DFT results

r2SCAN meta-GGA gives the (0 0 1) surface of Sr4GeS2 (I4_1/amd) a specific surface energy of 0.67 J m⁻².
r2SCAN meta-GGA predicts that the (1 0 -1) surface of Ti6CN5 (C2/m) has a specific surface energy of 1.58 J m⁻².
r2SCAN meta-GGA predicts that the (01-11) surface of anti-CdI2-type ditungsten carbide has a specific surface energy of 1.81 J m⁻².
r2SCAN meta-GGA predicts that the (02-21) surface of Sr15GeO16 (R3m) has a specific surface energy of 0.58 J m⁻².
r2SCAN meta-GGA gives the (0001) surface of Sc2PbC MAX phase a specific surface energy of 1.51 J m⁻².
r2SCAN meta-GGA predicts that the (0 0 1) surface of NaHf4Nb6Sn4C8 (P2/m) has a specific surface energy of 0.35 J m⁻².
r2SCAN meta-GGA predicts that the (100) surface of RhPdBi6 (Pmmn) has a specific surface energy of 0.54 J m⁻².
DFT (PBEsol) predicts that the (0 0 1) surface of TiTaN3 (Cmcm) has a specific surface energy of 1.56 J m⁻².
r2SCAN meta-GGA gives the (1 1 0) surface of indium germanate (Fd-3m) a specific surface energy of 1.31 J m⁻².
r2SCAN meta-GGA predicts that the (0 1 0) surface of Ta4O9 (C2/c) has a specific surface energy of 1.28 J m⁻².
r2SCAN+rVV10 predicts that the (11-20) surface of cesium magnesium iodide (P6_3/mmc) has a specific surface energy of 0.20 J m⁻².
r2SCAN meta-GGA predicts that the (2 2 1) surface of Rh3Sn (Pm-3m) has a specific surface energy of 1.65 J m⁻².
r2SCAN meta-GGA predicts that the (1 1 0) surface of hafnium germanate (P2_1/c) (remark: perhaps lowered by a distortion) has a specific surface energy of 0.68 J m⁻².
r2SCAN+rVV10 gives the (01-1) surface of Al7Sb2Te8 (P1) a specific surface energy of 0.32 J m⁻².
r2SCAN+rVV10 gives the (1 0 0) surface of Pb2PdSn3O12 (Cmmm) a specific surface energy of 1.37 J m⁻².
r2SCAN meta-GGA gives the (100) surface of Zn4AsS2Br (I-4) a specific surface energy of 0.69 J m⁻².